According to PBEsol ΔSCF on r2SCAN+rVV10 geometries, a surface Hf atom (bonded to 6 O, and to Cl of the adsorbate; 0.9 Å below the adsorbate-free surface's top heavy atom) beside the adsorbed product of the step SiMe3Cl → SiMe3* + Cl* on clean monoclinic HfO2(-111) slab (adsorbed at a surface density of 0.76 × 10¹⁴ per cm²) (remark: its lab check passed, but had no case like this; its calibration, in a metal, may not carry over; the product may have lower forms; less sure for a transition metal in a compound) has a core-level Hf 4f7/2 binding energy (from the vacuum level of the adsorbate-free surface, calibrated to one measured line) of 21.39 eV.